compound & case & theory & remark & result \\
\hline
α-cristobalite SiO2(101) with a single-silanol density of 4.9 nm⁻² & reaction O-Zr(NEtMe)3* + NH2 → O-Zr(NEtMe)2(NMeCHMe)* + NH3 (hydrogen abstraction by a radical; following O-H* + Zr(NEtMe)4 → O-Zr(NEtMe)3* + HNEtMe; the grafted Zr is bonded to one O and one OH of the surface), simulation box cross-sectional area: 1.63 nm2 & r²SCAN+rVV10 & no other adsorption site was searched & zero-point vibrational energy (ZPVE) correction to the adsorption energy prior to reaction 0.05 eV \\
H-covered Ge(001)-2×1 & reaction BH3(g) + H* → BH2* + H2(g) (exchange with a surface group; the two bonds swap partners) at a surface Sn atom next to Ge, slab model with a 2.56 nm² lateral cell & r²SCAN+rVV10 & - & ZPE contribution to the adsorption energy of the precursor state before reaction 0.13 eV; ZPE correction to the reaction energy, separated reactants → separated products -0.07 eV \\
β-phase Si3N4 (0001) surface functionalized with NH2 at 6.0 groups/nm² and NH at 6.0 groups/nm² & etch step (*N)2(*NH)Si(OH) + HCl(g) → (*N)2SiCl(OH)···*NH2 (HCl adding across the Si-N back bond (to *NH)), simulation box with 1.50 nm² in-plane area & r²SCAN+rVV10 & a proton is already shared or passed in the adsorbed state & zero-point contribution to the adsorption energy of the reactant 0.15 eV \\
otherwise hydrogen-terminated Si(001) 2x1 surface & reaction Ga(C2H5)3(g) → Ga(C2H5)2* + C2H5* (dissociative adsorption) at neighbouring atoms of two dimers in one row (bare Si and bare Si), slab model with a 2.36 nm² lateral cell & r²SCAN+rVV10 & - & ZPE contribution to the adsorption energy of the precursor state before reaction -0.02 eV; zero-point vibrational contribution to the energy of reaction, with the separated reactants as the zero of energy and the product as the final state 0.03 eV \\